Computed values

Formula & Symmetry & Theory & Remark & Result \\
\hline
lanthanum sesquisulfide & Pnma & r²SCAN+rVV10 and r²SCAN & - & wavenumber ν̃ of the most intense IR line 203 1/cm; intensity of the strongest IR band 580 km/mol; total IR intensity 2846 km/mol; max. polar LO freq. 318 1/cm \\
Cs$_{2}$VS$_{3}$ & Cmcm & r²SCAN+rVV10 & - & spontaneous magnetization 0.065 T \\
VRuAs & F-43m & r2SCAN meta-GGA & without LO-TO splitting & ω$_{max}$(Γ) 259 1/cm \\
CaMnSb$_{2}$ & P4/nmm & GGA-PBEsol & - & ρ (I ∥ a) at 300 K 24 μΩ·cm; resistivity parallel to c at 300 K 2400 μΩ·cm \\